Computed values

amorphous InGaZnO4 (cooled at 270 K/ps), O atom (bonded to 2 In, 1 Ga and 1 Zn; 2.89 Å from the defect) at an O vacancy holding one H (charge +1; as H on metal; the missing O was bonded to 2 In, 1 Ga and 1 Zn; nearest metals In at 2.0 Å, Zn at 2.2 Å, In at 2.8 Å, Ga at 3.3 Å and Ga at 3.5 Å); LAK on r2SCAN geometries (remark: such values missed their lab check; a learned potential made the glass; includes a lasting rearrangement of the glass; the sign means little, as η is near 1); quadrupole coupling C_Q of ¹⁷O 2.65 MHz